DFT results

r2SCAN+rVV10 gives GaTaF6 [P2/c] a bulk modulus K of 19 GPa. r²SCAN gives ZrOsB [P-62m] a net magnetic moment μ of 0.00 μ_B/atom. r2SCAN+rVV10 predicts that Mg2Sb4SiI8 [P3m1] has a cell volume per atom of 37.3 Å³/atom. r2SCAN+rVV10 gives the AgCdBeAlS4 (101) surface [I-4] (remark: may be polar) a surface energy of 0.91 J/m². r2SCAN+rVV10 gives Na2MgHfTe4 [P2/m] a net magnetic moment μ of 0.00 μ_B/atom. HSE gives Li4Sr4Sb3As [Pm] a calculated electronic band gap of 1.33 eV. r²SCAN gives the Ir3CuGa6 (01-12) surface [P3m1] a surface energy of 1.14 J/m². r²SCAN predicts that ZrSiO [P4/nmm] has a modulus of rigidity of 122 GPa and an E of 301 GPa. GGA-PBEsol predicts that Zr2SbN2 [P-3m1] has a modulus of rigidity of 34 GPa and an E of 95 GPa. r2SCAN+U predicts that HgMnAs4O12 [P-31m] has a bulk modulus K of 150 GPa. HSE gives Cr2Ge3O12 [P2_1/c] a calculated smallest direct band-gap energy Eg,dir of 1.93 eV and a calculated E_gap with SO coupling of 1.58 eV. r²SCAN gives KBiSe2 [R-3m] a density of 5.51 g/cm3, a decomposition energy (negative if stable) of -59 meV per atom and an atomization energy per atom of 2.97 eV atom⁻¹. r²SCAN predicts that La2Tm3Ru2 [C2/c] (remark: 4f moments left out) has a net magnetic moment μ of 0.00 μ_B/atom. r²SCAN predicts that the (10-11) face of black dioptase (copper metasilicate) has an IP of 6.56 eV. HSE predicts that Cu2Se [P4212] has a calculated electronic band gap of 0.17 eV. In the lab, Cu2Se (cubic, Fm-3m) shows a band gap of 1.4 eV (indirect). r²SCAN predicts that GdCu5In [R-3m] has a cell volume per atom of 15.3 Å³/atom. r²SCAN predicts that the FeCoSi (013) surface [Pnma] has a WF of 4.80 eV. r2SCAN+U gives Li5Ni2Co3O10 [P-1] a density of 4.92 g/cm3 and a decomposition energy (negative if stable) of 32 meV per atom. the study of a defect (r2SCAN+rVV10, against HSE06's band edges) gives interstitial Cl in BeAl2O4 [Pnma] a ΔHf of the defect at EF = E_VBM + Eg/2 in its most favorable growth limit of 9.97 eV and a chlorine interstitial defect formation energy relative to the pure element, with the Fermi level at midgap of 8.77 eV. r2SCAN+rVV10 predicts that MoSiN3H [R3m] has a cell volume per atom of 9.5 Å³/atom. r²SCAN predicts that Ta15C13 [Immm] has a density of 14.52 g/cm3, a decomposition energy (negative if stable) of 40 meV per atom, an atomization energy per atom of 8.47 eV atom⁻¹ and a density of states at the Fermi level of 0.28 per eV per atom. r2SCAN+U predicts that the Mg3CdV4F16 (101) surface [Imm2] (remark: may be polar) has a surface energy of 0.80 J/m². r²SCAN gives CaCd(AsO4)(OH) [P2_12_12_1] a modulus of rigidity of 31 GPa and an E of 82 GPa. r2SCAN+rVV10 gives TlSr2Cl5 [P2_1/c] a modulus of rigidity of 14 GPa and an E of 37 GPa.